indium bismuthide (InBi) (P4/nmm, No. 129) / r2SCAN+rVV10, for the best-conducting or the mean polarisation / energy of the lowest plasmon for the best-conducting or the mean polarisation: 11.62 eV
BaPd2Sn2 (P4/nmm), wavelength: 532, thickness: 10 / PBEsol, for the best-conducting or the mean polarisation / energy of the lowest plasmon for the best-conducting or the mean polarisation: 11.06 eV
hafnium dodecaboride (HfB12) (Fm-3m, No. 225), wavelength: 633, thickness: 10 / r2SCAN, for the best-conducting or the mean polarisation / energy of the lowest plasmon for the best-conducting or the mean polarisation: 2.06 eV
Mg2PdSb (Fm-3m), wavelength: 633, thickness: 10 / PBEsol, for the best-conducting or the mean polarisation / energy of the lowest plasmon for the best-conducting or the mean polarisation: 14.14 eV / photon energy at which transitions between bands give an ε2 of 1 for the best-conducting or the mean polarisation: 0.38 eV
yttrium dialuminide (YAl2) (P63/mmc, No. 194) / r2SCAN, for the best-conducting or the mean polarisation / energy of the lowest plasmon for the best-conducting or the mean polarisation: 14.48 eV
NiLiN (P4/mmm, No. 123) / r2SCAN+rVV10, for the best-conducting or the mean polarisation / energy of the lowest plasmon for the best-conducting or the mean polarisation: 5.75 eV
PdNiSb2 (P-3m1, No. 164) / r2SCAN, for the best-conducting or the mean polarisation / energy of the lowest plasmon for the best-conducting or the mean polarisation: 16.61 eV
Bi4PbHg3Li2 (P4/mmm, No. 123) / r2SCAN, for the best-conducting or the mean polarisation / energy of the lowest plasmon for the best-conducting or the mean polarisation: 11.94 eV
Pd7Ca8 (Pm-3m, No. 221) / r2SCAN, for the best-conducting or the mean polarisation (remark: above a zero of ε1 at 3.60 eV that is too damped to count) / energy of the lowest plasmon for the best-conducting or the mean polarisation: 9.66 eV
SnPd2Ca (Fm-3m, No. 225), wavelength: 633, thickness: 10 / PBE, for the best-conducting or the mean polarisation / energy of the lowest plasmon for the best-conducting or the mean polarisation: 11.64 eV
Sn3BaSb4 (Pm-3m, No. 221), wavelength: 800, thickness: 10 / PBEsol, for the best-conducting or the mean polarisation / energy of the lowest plasmon for the best-conducting or the mean polarisation: 13.62 eV
CaPdP (P-6m2), wavelength: 633, thickness: 10 / r2SCAN, for the best-conducting or the mean polarisation / energy of the lowest plasmon for the best-conducting or the mean polarisation: 3.75 eV / photon energy at which transitions between bands give an ε2 of 1 for the best-conducting or the mean polarisation: 0.64 eV